A Ta atom occupying a Ti lattice site in rutile O₂Ti [No. 136] (charge 0, spin 1/2, about C2v symmetry, nucleus: Ti with 6 O at 1.86 to 2.03 Å, 2.86 Å from the atom with the most spin, the higher in isotropic coupling's size of 2 such) was studied in HSE (remark: hardly checked against measurements for such a metal; the defect's images may have set the spin's place; much of the isotropic part may be the PAW potential's error; the orbital term is left out, and may be large), where its ⁴⁷Ti isotropic hyperfine coupling constant equals 1.38 MHz.

A defect pair of a Ti atom occupying an Al lattice site and a Zr atom occupying an Al lattice site in AlN (charge 0, spin 1, about Cs symmetry, nucleus: Ti with 4 N at 1.99 to 2.10 Å, part of the defect and with the most spin) was studied in HSE (remark: transition-metal guests' couplings missed their lab check; the ground state is unsure; much of the isotropic part may be the PAW potential's error; the orbital term is left out, and may be large), where its ⁴⁷Ti isotropic hyperfine coupling constant equals 17.1 MHz.